First-principles data

## thermal ALD of Mo3Si on Si-terminated Mo3Si(110) from Mo(N(CH3)2)4, then SiH2I2, doses: 10 Pa for 2 s then 100 Pa for 10 s, with 5 s purges
a mean-field microkinetic model on RPBE//rev-vdW-DF2 (worse than guessing on published processes) results
remark: this model missed its lab check; growth from the precursor alone may be false; the model has no sink for the precursor's carbon, so any that stays limits growth; some by-products' volatility is assumed; saturation is unsure, as dense layers rebuild the surface; no growth of Mo3Si; that may be false, as this functional puts deposition too far uphill
net Mo GPC at 400 °C: 0.00 atoms/nm²
net Si GPC at 400 °C: 0.00 atoms/nm²

## alpha-cristobalite SiO2 (101) surface carrying 4.9 × 10¹⁴ NH2/cm², band of the antisymmetric C-H stretch of CH3 bonded to N (the lower in wavenumber of 2 such; 3 modes per cell) at the reacting site after the step N-H* + Hf(NEtMe)4 → N-Hf(NEtMe)3* + HNEtMe, A_cell = 1.6 nm²
PBEsol results
remark: not checked against measurements; one of several forms of this termination; the product may have lower forms; rough, from few k-points
IR intensity per cell summed over both in-plane directions: 130 km/mol

## AlPt in P213, cubic, Al_i center
r2SCAN + defect scattering theory results
remark: not checked against measurements; only the initial slope, as a whole at.% may add far less; may not be converged with the cell's size; a host atom left its site as it relaxed
dilute-limit defect resistivity per at.%: 67.6 μΩ cm per at.%

## gaseous Mo(OSi(NH2)3)(CO)2(NO)
ωB97X-D3(BJ) results
electric dipole magnitude: 5.44 D

## AlN, Ta_Al center, direction-averaged, defect charge +2, carrier-phonon scattering not included
HSE06 (partly with r2SCAN force constants) + T-matrix and Boltzmann transport results
remark: the same calculation in r2SCAN missed its lab check on dopants that give free carriers; the defect's scattering is probably a little low
k_L (300 K, defect conc. 1e17 cm⁻³): 337 W/m·K
lattice thermal conductivity at 300 K for a defect concentration of 1 × 10¹⁸ cm⁻³: 315 W/m·K
κ_ph (T = 300 K, n_def = 1 × 10¹⁹ cm⁻³): 235 W/m·K
κ_L at 300 K with 1 × 10²⁰ defects/cm³: 103 W/m·K
lattice thermal conductivity (LTC) with 1 × 10^21 defects/cm^3 at T = 300 K: 26.3 W/m·K

## reaction Ru(chd)(CO)* → Ru(CO)* + chd* on Ru(0001), chd: 1,3-cyclohexadiene
RPBE//rev-vdW-DF2 results
remark: this method puts whole depositions too far uphill
reaction energy with each species adsorbed separately: -0.10 eV

## amorphous InGaZnO4 (a-InGaZnO4), O atom (bonded to 1 Ga and 2 Zn; to 1 Ga and 3 Zn without the defect; 1.98 Å from the defect) at interstitial H (charge -1; as a hydroxyl; nearest metals Ga at 2.5 Å, Ga at 2.5 Å, Zn at 2.6 Å, Zn at 3.0 Å and In at 3.3 Å)
HSE06 on r2SCAN geometries results
remark: such values missed their lab check; a learned potential made the glass; it may ionize in a larger cell; metals trap two of the electrons, and in HSE06 such forms are almost never as stable as charge +1; includes a lasting rearrangement of the glass
¹⁷O QCC (C_Q): 4.24 MHz

## an O vacancy in amorphous In-Ga oxide (In:Ga = 1:1), 180-atom sample no. 3, Fermi level at the conduction band minimum, against ½O2
DD-PBE0 results
remark: a learned potential made the glass; not checked against measurements; corrected for the glass's own relaxation
defect formation energy at the lowest-energy site, q = +2: 2.57 eV

## gas-phase reaction BMe2(nPr) → BHMe2 + propene
ωB97M(2)//PBE0-D3(BJ) results
remark: not checked against measurements
ΔH(298 K) of reaction: 127.4 kJ/mol

## vacancy-compensated Ge-doped rocksalt AlN (Ge on 12.5% and vacancies on 4.17% of all cation sites), σ = 0, single SQS configuration, Al40Ge6N48
HSE06 on r2SCAN+rVV10 geometries results
remark: the same calculation in r2SCAN+rVV10 missed its lab check
relative energy with respect to the wurtzite phase: 336.2 meV per formula unit

## native copper oxide modeled as Cu2O(100) with 5.6 bridging OH nm⁻², reaction O-H* + Ru(tmm)(CO)3 → O-Ru(CO)3(tmm·H)* (Ru(tmm)(CO)3 = tricarbonyl(trimethylenemethane)ruthenium) at a full inhibitor layer of (dimethylamino)trimethylsilane (bound by SiMe3(NMe2) + H* → SiC3H9* + C2H7N; 2.8 per nm²), 1.43 nm² surface unit cell, gas-phase pressure of 10 Pa
transition-state theory on r2SCAN+rVV10 results
remark: not checked against measurements; from a constrained structure, not a true saddle; with estimated vibrations
activation energy for reaction out of the adsorbed state from the Arrhenius equation at 250 °C: 3.68 eV
log10 of the pre-exponential factor for the reaction from the adsorbed state in s⁻¹ at 250 °C: 12.9
log k (base 10, k in s⁻¹) for the surface reaction from the adsorbed state at 250 °C: -22.6
log10 of the reaction probability per impingement at T = 250 °C: -38.0

## amorphous indium zinc oxide with an atomic In:Zn ratio of 5:1, In atom (neighbours O at 2.08, 2.16, 2.18, 2.19 and 2.33 Å; nearest metal Zn at 3.12 Å; 2.14 Å from the defect) at an O vacancy (charge +1; the missing O was bonded to 3 In; nearest metals In at 1.9 Å, In at 2.0 Å, In at 2.1 Å, In at 3.5 Å and In at 3.8 Å)
HSE06 on r2SCAN geometries results
remark: a learned potential made the glass; it may ionize in a larger cell; this form is never the stable one in HSE06
s-orbital spin population in the atom's PAW sphere: 0.021 electrons
p contribution to the atom's net spin in its projector augmented-wave (PAW) sphere: 0.012 electrons
n_d↑ − n_d↓ in the atom's PAW sphere: 0.005 electrons

## amorphous In-Ga-Zn oxide (In:Ga:Zn = 2:1:3), In atom (neighbours O at 2.10, 2.12, 2.14, 2.15 and 2.20 Å; nearest metal Zn at 3.04 Å), defect-free, quenched sample 2
HSE06 ΔSCF on r2SCAN geometries results
remark: not checked against measurements; a learned potential made the glass
In 3d core-level shift (CLS) from the mean In binding energy in the pristine film: 0.30 eV

## Li-Nb co-doped wurtzite GaN with 8.33% Li and 8.33% Nb on the cation sites, unstressed, one Ga40Li4Nb4N48 SQS, +P to −P along the lowest unconstrained path located, 48 f.u. switched
HSE06 on r2SCAN+rVV10 geometries results
remark: not checked against measurements
energy barrier for polarization reversal: 81.5 meV per formula unit

## amorphous indium zinc oxide with an atomic In:Zn ratio of 1:3, Zn atom (bonded to 4 O; 2.43 Å from the defect) at an O vacancy holding one H (charge -1; as H on metal; the missing O was bonded to 2 In and 2 Zn; nearest metals Zn at 1.8 Å, In at 2.0 Å, In at 2.3 Å, Zn at 2.4 Å and Zn at 3.3 Å)
HSE06 on r2SCAN geometries results
remark: such values missed their lab check; a learned potential made the glass; it may ionize in a larger cell; metals trap two of the electrons, and in HSE06 such forms are almost never as stable as charge +1
C_Q(⁶⁷Zn): 27.7 MHz

## monoclinic (P21/c) Hf0.5Zr0.5O2 with Ba on 6.25% of the cation sites and compensating vacancies on 3.12% of the O sites, clamped to the polar phase's (111) plane at -2% biaxial strain, in its own lowest orientation, one quasi-random Hf15Zr15Ba2O62 cell
r²SCAN results
remark: not checked against measurements
shortest cell edge in the pseudocubic setting: 5.136 Å
intermediate pseudocubic lattice parameter: 5.153 Å
longest pseudocubic lattice parameter: 5.392 Å